Calculated properties

AlAs:Ge (F-43m, N_Ge = 3.4×10²⁰ cm⁻³, 1.56% of Al sites), periodically repeated neutral dopants, lattice constants fixed at the undoped r2SCAN values, no SOC; TASK on r2SCAN geometries (remark: not checked against measurements); doped-to-undoped conduction band velocity ratio at the filling level for one electron per dopant, corrected for supercell band folding 0.99; unfolded conduction-band spectral weight at the Fermi level expected for one electron per dopant 95 %; Ge character of the CB (at E_F for 1 e⁻ per dopant) 4.3 %; projection of the pristine host conduction band onto the atom the dopant replaces, at the Fermi energy assuming one electron per dopant 0.9 %